According to r2SCAN meta-GGA, ScNi₄P₃ (Amm2) has a shear modulus of 61 GPa and a tensile modulus of 163 GPa.
At the GGA-PBEsol level, Ir₂Sn₃ (P6₃/mmc) shows a shear modulus of 52 GPa and a tensile modulus of 141 GPa.
According to r²SCAN+U, Ba2MnTiO6 (R-3m) has a shear modulus of 78 GPa and a tensile modulus of 198 GPa.
At the r2SCAN meta-GGA level, scheelite-type gadolinium vanadate shows a shear modulus of 61 GPa and a tensile modulus of 162 GPa.
According to r2SCAN meta-GGA, CdIn2SiN4 (I-42m) has a shear modulus of 71 GPa and a tensile modulus of 186 GPa.
At the r2SCAN meta-GGA level, TbInGe2O7 (C2/c) shows a shear modulus of 51 GPa and a tensile modulus of 135 GPa.
At the r2SCAN meta-GGA level, CuCrHfSe₄ (Imma) shows a shear modulus of 33 GPa and a tensile modulus of 86 GPa.
At the r2SCAN meta-GGA level, Fe₂Ni₅Ga (Cmmm) shows a shear modulus of 82 GPa and a tensile modulus of 215 GPa.
At the r2SCAN meta-GGA level, HoU2Ni9 (R-3m) shows a shear modulus of 66 GPa and a tensile modulus of 174 GPa.
According to r²SCAN+rVV10, Bi2Te3-type indium(III) telluride has a shear modulus of 17 GPa and a tensile modulus of 43 GPa.
At the r2SCAN meta-GGA level, CaY₂O₄ (Fd-3m) shows a shear modulus of 49 GPa and a tensile modulus of 131 GPa.
According to r2SCAN meta-GGA, Li₂CaTiO₄ (I-42m) has a shear modulus of 37 GPa and a tensile modulus of 96 GPa.
According to GGA-PBEsol, Cu₁₅CdGa₄ (P4/mmm) has a shear modulus of 44 GPa and a tensile modulus of 121 GPa.
According to r2SCAN meta-GGA, Fe₅AlSi₄ (P4/mmm) has a shear modulus of 158 GPa and a tensile modulus of 393 GPa.
According to r2SCAN meta-GGA, B33 HfNi (Cmcm) has a shear modulus of 35 GPa and a tensile modulus of 97 GPa.
According to r2SCAN meta-GGA, Ba₁₂PtAu₆ (R-3) has a shear modulus of 7 GPa and a tensile modulus of 20 GPa.
According to r²SCAN+rVV10, Sc₃CuGa₂ (P-3m1) has a shear modulus of 45 GPa and a tensile modulus of 116 GPa.
At the r2SCAN meta-GGA level, Ni3RuGe2 (Pmc21) shows a shear modulus of 63 GPa and a tensile modulus of 171 GPa.
At the GGA-PBEsol level, HfAu (P4/nmm) shows a shear modulus of 69 GPa and a tensile modulus of 180 GPa.
At the r2SCAN meta-GGA level, Y₄ZrN₅ (Immm) shows a shear modulus of 139 GPa and a tensile modulus of 335 GPa.
At the r²SCAN+rVV10 level, Tl₂HgSnTe₄ (I-42m) shows a shear modulus of 15 GPa and a tensile modulus of 37 GPa.
According to r²SCAN+rVV10, HfZr2N2 (P-3m1) has a shear modulus of 63 GPa and a tensile modulus of 171 GPa.
At the r2SCAN meta-GGA level, TmNiC₂ (Amm2) shows a shear modulus of 110 GPa and a tensile modulus of 274 GPa.
At the r2SCAN meta-GGA level, TmFe₂B₂ (I4/mmm) shows a shear modulus of 101 GPa and a tensile modulus of 257 GPa.
At the r2SCAN meta-GGA level, NbNiB3 (Cmcm) shows a shear modulus of 131 GPa and a tensile modulus of 341 GPa.
At the r²SCAN+D4 level, Sb₁₆Te₃ (R-3m) shows a shear modulus of 24 GPa and a tensile modulus of 60 GPa.
At the r2SCAN meta-GGA level, MnFe₃Ga₂ (Cmmm) shows a shear modulus of 57 GPa and a tensile modulus of 149 GPa.
At the GGA-PBEsol level, ZrNb5C5 (C2/m) shows a shear modulus of 171 GPa and a tensile modulus of 422 GPa.
According to r2SCAN meta-GGA, Cd₂₄Zn₇RuO₃₂ (Cm) has a shear modulus of 20 GPa and a tensile modulus of 57 GPa.
At the r2SCAN meta-GGA level, BeGeN₂ (Pmc2₁) shows a shear modulus of 159 GPa and a tensile modulus of 381 GPa.
At the r2SCAN meta-GGA level, cheremnykhite (Pb₃Zn₃V₂TeO₁₄) shows a shear modulus of 24 GPa and a tensile modulus of 63 GPa.
According to r2SCAN meta-GGA, CrIrO₄ (Cmmm) has a shear modulus of 114 GPa and a tensile modulus of 299 GPa.